[r2SCAN meta-GGA] monoclinic CaIrO₃ (calcium iridate) (P2₁/c), spin-restricted: formation energy = -1.85 eV/atom
[r2SCAN meta-GGA] orthorhombic Fe₃AlSi₅ (Cmm2), (131)-oriented surface: adsorption energy of whole NH3 in r2SCAN = -0.86 eV
[the study of a defect (r²SCAN, against HSE06's band edges)] La₃Al₅O₁₂ garnet, V_O defect: mid-gap formation energy of an O vacancy at the oxygen-poor limit = -0.51 eV
[r2SCAN meta-GGA] hexagonal Zr₃CuBe₅ (P6̄2m), (303̄2)-oriented surface: surface energy = 2.05 J/m2
[HSE06 hybrid DFT] orthorhombic RaZnAlSbTe₂ (P222₁): theoretical least direct gap = 1.51 eV, theoretical band gap with spin-orbit coupling = 1.16 eV
[r²SCAN+rVV10] cubic Zn₈B₁₂O₂₅ (P4̄3m): bulk modulus = 170 GPa
[r2SCAN meta-GGA] AlSi4C4N (Cmc21): volume = 10.4 Å³/atom
[r²SCAN+rVV10] Cu2CdGeTe2Se2 (C2): net magnetic moment = 0.00 μB/atom
[r²SCAN+rVV10] α-Hg₃S₂Cl₂: formation energy = -0.56 eV/atom
[r2SCAN meta-GGA] CaAlGeN3 (P21): shear modulus = 85 GPa, Young's modulus = 217 GPa
[r2SCAN meta-GGA] monoclinic B₂Se₃ (boron selenide) (Cc), (133̄)-oriented surface: surface energy = 0.33 J/m2
[r2SCAN meta-GGA] LiCu3TiS4 (P-43m), (100) surface: surface energy = 0.62 J/m2
[r2SCAN meta-GGA] monoclinic NiCu₄Ge (P2₁/m), (010)-oriented surface, spin-restricted: surface energy = 1.37 J/m2
[r2SCAN meta-GGA] tetragonal Nb₄Ge₄Sb₃Te (P4mm): density = 8.26 g/cm³, energy above competing phases = 47 meV/atom, cohesive energy = 4.61 eV/atom, states at Fermi level = 0.27 per eV per atom
[r2SCAN meta-GGA] hexagonal Hf₂GeB₂ (P6₃/mmc): volume = 13.4 Å³/atom
[r²SCAN+U] ZnFeCr4O8 (F222): formation energy = -2.21 eV/atom